First-principles data

Compound & Space group & Case & Theory & Result \\
\hline
NbTiS₄ & Pmn2₁ & - & DFT-r2SCAN & density of states within about 0.4 eV of the Fermi level 0.433 states/eV per atom \\
Pt₃NiGeSi₃ & Pm & under 5 GPa & vdW-DF & calculated band gap 0.00 eV \\
ScB₃N₄ & Imm2 & under 3 GPa & rev-vdW-DF2 & lattice constant a 2.636 Å; lattice constant b 9.662 Å; lattice constant c 5.289 Å; density 3.289 g/cm³; mean distance to the nearest neighbour 1.527 Å; mean distance from the Sc site to its 3 nearest neighbours 1.899 Å \\
PbMoS₂Se₂ & Cm & - & DFT (LDA) & volume 21.8 Å³/atom \\